With PET-OMAD-S (machine-learned potential), we obtain for Al3SbAs2 in P3m1 a Hill shear modulus of 32.62 GPa, a polycrystalline Young's modulus (Hill) of 82.97 GPa, an elastic constant C<sub>11</sub> of 107.6 GPa, an elastic constant C<sub>12</sub> of 38.31 GPa, an elastic constant C<sub>13</sub> of 32.98 GPa and an elastic constant C<sub>33</sub> of 121.4 GPa.
With PET-MAD-S 1.6+D3(BJ) (machine-learned potential), we obtain for ordered Hg<sub>0.5</sub>Zn<sub>0.5</sub>S in P3m1 an elastic constant C<sub>44</sub> of 16.37 GPa and a Γ-point frequency of the computational cell's topmost phonon branch of 331.2 cm^-1.
With LDA, we obtain for TlAlSeTe in R3m (remark: doubtful: it includes the strain energy of another functional's geometry) a ΔH<sub>f</sub> of -0.3 eV/atom.
With r2SCAN, we obtain for an ultrathin sheet of MoSSe (remark: doubtful) an EA of 4.5 eV.